DFT results

Within GGA-PBEsol, Bi_Sn in intermetallic NpIrSn [P-62m] (1 of 9 replaced) is found to have an a of 7.335 Å, a lattice parameter c of 3.972 Å, an average of the 4 shortest interatomic distances from the doping site of 2.817 Å and a relative variation of the volume per atom of 0.793 %. intermetallic Ca2YAg [P4mm] was studied in r2SCAN meta-GGA, where its a equals 3.689 Å and its lattice parameter c equals 9.519 Å.